{"compound": "Mg₄GeSiO₈", "space_group": "P3m1", "system": "+3% (0001) biaxial strain, out-of-plane dimension fixed", "method": "DFT-LDA", "energy relative to the unstrained cell [meV/atom]": 14.10, "mean in-plane stress, positive in tension [GPa]": 6.715}